[r2SCAN+rVV10] GaCd3Sb3 (P42/ncm): atomic volume = 30.0 A^3/atom
[DFT (r2SCAN)] Au2CrNb2 (I4/mmm): atomic volume = 16.4 A^3/atom